Computed values

## CuIr$_{8}$ (#139)
GGA-PBEsol results
elastic stiffness constant C$_{33}$: 569.9 GPa
elastic stiffness constant C$_{44}$: 213.0 GPa
Voigt-Reuss-Hill Poisson ratio ν$_{VRH}$: 0.276
longitudinal sound speed in the polycrystalline material: 5.298 km s⁻¹
polycrystalline shear wave velocity: 2.949 km s⁻¹
θ$_{D}$^el: 406.9 K

## MgCdZn2Se4 (Cm), (010) surface, 8.2 Å film
r2SCAN meta-GGA results
ionisation energy: 6.12 eV

## ordered Hg$_{0.5}$Zn$_{0.5}$Se (#115), bromine on the selenium site (Br$_{Se}$), 1 of 16 replaced
GGA-PBEsol results
ΔE$_{sub}$: 0.30 eV

## In4GaAs3Sb2 (Cm), (010) surface, 8.7 Å film
N12-SX results
ionisation energy: 4.94 eV

## monoclinic TlKRb2Br4 (P2/m), chlorine substituting for bromine (next to 2 K, 3 Rb and 1 Tl), 1 out of 16
r2SCAN meta-GGA results
ΔE$_{sub}$: -0.25 eV

## HfMoNiTi (110) (#216), 8.8 Å slab
HSE06 hybrid DFT results
near-Fermi-level density of states (DOS, window half-width ≈ 0.2 eV): 0.528 states/eV per atom

## Co (Fm-3m), Be substituting for Co, 1 in 27
r2SCAN meta-GGA results
near-Fermi-level density of states (DOS, window half-width ≈ 0.4 eV): 0.733 states/eV per atom
near-E$_{F}$ spin polarization: -62.26 %
total spin magnetic moment of the cell: 46.91 Bohr magnetons
maximum local spin moment: 1.892 Bohr magnetons

## Ba2CuO4 (I4/mmm), (001) surface, 12.8 Å film
r2SCAN+D3(BJ)-ATM results
near-Fermi-level density of states (DOS, window half-width ≈ 0.2 eV): 0.519 states/eV per atom

## rutile O$_{2}$Pb, strontium on the lead site (Sr$_{Pb}$), 1 of 8 replaced
AM05 results
remark: doubtful: it includes the strain energy of another functional's geometry
ΔE$_{sub}$: -0.17 eV

## Cu$_{3}$La$_{2}$PdZn$_{4}$ (#115), gold on the copper site (Au$_{Cu}$) (5-fold site), 1 of 12 replaced
HSE06 hybrid DFT results
remark: doubtful: it relaxed to a cell whose proportions differ from the given one's by over 8%
ΔE$_{sub}$: -0.90 eV

## ordered SrZn$_{0.75}$Hg$_{0.25}$O$_{2}$ (#166)
HSE06 hybrid DFT results
E$_{form}$: -1.97 eV/atom

## YCuSe2 (P21/c), La substituting for Y, 1 in 8
PET-MAD-S 1.6 (machine-learned potential) results
ΔE$_{sub}$: -0.36 eV

## Al$_{3}$Cu$_{4}$Ir$_{3}$ (#10)
GGA-PBEsol results
bulk modulus: 181 GPa

## AlPSiS (P3m1), sheet, 3 layers
r2SCAN+D3(BJ)-ATM results
remark: doubtful: the gap is so narrow that the bands may be inverted
hole conductivity effective mass (directional harmonic mean): 3.801 m₀

## LuNbO$_{4}$ (#141)
GGA-PBEsol results
energy at which optical absorption first reaches 10 per micrometre: 4.850 eV
power reflection coefficient at 589 nm: 14.69 %
refractive index at 589 nm: 2.243
extinction coefficient at 589 nm: 0.000
refractive index at 193 nm: 2.408
extinction coefficient at 193 nm: 1.348

## Zr2Co3Al (P63/mmc), (10-10) surface, 13.1 Å film
DFT-LDA results
workfunction: 4.02 eV

## Ac$_{4}$Mg$_{2}$NNi$_{2}$O$_{11}$ (#123), mid pair
BEEF-vdW results
total spin magnetic moment of the cell: 2.009 Bohr magnetons
maximum local spin moment: 0.502 Bohr magnetons

## HfNiPtZn (100) (#119), 5.9 Å slab
r2SCAN meta-GGA results
surface energy σ: 1.97 J/m2

## ordered Sr$_{0.5}$Ca$_{0.5}$RhGe (#99)
vdW-DF3-opt1 results
elastic stiffness constant C$_{33}$: 58.51 GPa
elastic stiffness constant C$_{44}$: 33.74 GPa
Voigt-Reuss-Hill Poisson ratio ν$_{VRH}$: 0.242

## Bi$_{2}$OSr$_{3}$ (#63)
GGA-PBEsol results
lowest zone-center optical phonon frequency (negative if imaginary): 33.84 cm^-1

## La2Sc2Sb2P (I4/mmm)
PET-OMat-S (machine-learned potential) results
elastic stiffness constant C$_{44}$: 16.60 GPa
Voigt-Reuss-Hill Poisson ratio ν$_{VRH}$: 0.279
longitudinal sound speed in the polycrystalline material: 4.336 km s⁻¹
polycrystalline shear wave velocity: 2.401 km s⁻¹
θ$_{D}$^el: 262.6 K

## Au$_{2}$SnTi (#123)
r2SCAN+D3(BJ)+SOC results
near-Fermi-level density of states (DOS, window half-width ≈ 0.4 eV): 0.639 states/eV per atom

## AlMg$_{2}$NaS$_{4}$ (100) (#121), 6.0 Å slab
HISS results
electron affinity χ: 3.40 eV

## CoHfInIr (#216)
GGA-PBEsol results
near-Fermi-level density of states (DOS, window half-width ≈ 0.4 eV): 0.467 states/eV per atom
near-E$_{F}$ spin polarization: 22.72 %
maximum local spin moment: 0.966 Bohr magnetons

## monoclinic CoFeTe4 (P2/m), sheet, 1L
r2SCAN+rVV10 results
magnetic moment per atom: 0.35 μ_B/atom

## BiIn$_{4}$Te$_{2}$ (#141), phosphorus on the tellurium site (P$_{Te}$), 1 of 8 replaced
r2SCAN+D3(BJ)-ATM results
ΔE$_{sub}$: 0.68 eV

## CN$_{7}$V$_{2}$W$_{6}$ (#156)
rev-vdW-DF2 results
near-Fermi-level density of states (DOS, window half-width ≈ 0.4 eV): 0.447 states/eV per atom

## Al$_{2}$ScSi (100) (#119), 7.7 Å slab
r2SCAN meta-GGA results
mean nearest-neighbor separation: 2.674 Å
height difference between the highest and lowest nuclei in the film: 6.232 Å
shortest interatomic distance d$_{min}$: 2.535 Å

## 4H-AgI, 2D sheet, 1-layer-thick film
HSE06+BSE results
electron–hole binding energy of the lowest direct excitonic state: 0.950 eV
lowest bright exciton energy: 2.207 eV

## Ge$_{2}$Pd$_{2}$U (100) (#139), 8.2 Å slab
MACE-MPA-0 (machine-learned potential) results
remark: not the ground state
surface energy σ: 1.34 J/m2

## HfZrCN (P3m1), Ta substituting for Hf (next to 6 C), 1 in 8
GGA-PBEsol results
ΔE$_{sub}$: 0.17 eV

## Ca$_{2}$Pd$_{6}$Sn (0001) (#164), 11.9 Å slab
GGA-PBEsol results
workfunction: 4.73 eV